{"compound": "Co₇ZnPt", "space_group": "Imm2", "method": "PET-OMat-S (machine-learned potential)", "average volume per atom [Å³/atom]": 12}
{"compound": "FeCr₇V", "space_group": "Fmm2", "method": "r2SCAN", "average volume per atom [Å³/atom]": 12}
{"compound": "SnPdS₄", "space_group": "P-1", "method": "r²SCAN+D3(BJ)", "average volume per atom [Å³/atom]": 21}
{"compound": "MoWSnSeS₅", "space_group": "Cm", "method": "r²SCAN+D3(BJ)", "average volume per atom [Å³/atom]": 20}
{"compound": "BaRhPdSb2", "space_group": "P4/nmm", "method": "r2SCAN", "average volume per atom [Å³/atom]": 24}
{"compound": "BaPdGe", "space_group": "P213", "method": "PET-OMat-S (machine-learned potential)", "average volume per atom [Å³/atom]": 27}
{"compound": "TlLa₂NaSeS₃", "space_group": "Pm", "method": "PET-OMat-S (machine-learned potential)", "average volume per atom [Å³/atom]": 29}
{"compound": "Rh₂Ce₃", "space_group": "R-3", "method": "PBEsol", "average volume per atom [Å³/atom]": 22}
{"compound": "CoNi2Al4", "space_group": "C2/m", "method": "PBEsol", "average volume per atom [Å³/atom]": 12}
{"compound": "Ga₂CdSiAs₄", "space_group": "I-42m", "method": "r2SCAN", "average volume per atom [Å³/atom]": 23}
{"compound": "Nb₂ScB₄", "space_group": "Immm", "method": "r²SCAN+rVV10", "average volume per atom [Å³/atom]": 11}
{"compound": "SnPb₄Te₅", "space_group": "I4/mmm", "method": "r2SCAN", "average volume per atom [Å³/atom]": 34}